Calculations on the gas-phase ligand exchange Cu(hfac)(cod) + BH3 → CuH(cod) + BH2OC(CF3)(CHC(CF3)(O)) (cod: 1,5-cyclooctadiene, hfac: hexafluoroacetylacetonate) with ωB97X-D3(BJ) yield a R_Cu–O (reacting bond in reactant 1) of 1.99 Å, a first-reactant Mayer bond order for the Cu–O bond that undergoes reaction of 0.80, a Hirshfeld charge of Cu in the first reactant of 0.42 e, a bond distance d(B–H) (reactant 2, reacting bond) of 1.20 Å, a Mayer bond order of the reacting B-H bond in the second reactant of 0.98 and a Hirshfeld charge at the B center of the second reactant of 0.18 e.